amorphous HfO₂ with 6.7 OH/nm², full inhibitor layer of p-toluidine (bound by toluidine + OH* → C7H8N* + H2O), 4.2 molecules per nm² in a 1.19 nm² surface cell by HSE06-D3(BJ)//r2SCAN+rVV10 (remark: r2SCAN+rVV10 missed its lab check on layers' densities and losses; one patch of a glass that a learned potential made; the full layer is unfavourable at 200 °C and 100 Pa) → mean reaction energy per molecule 0.10 eV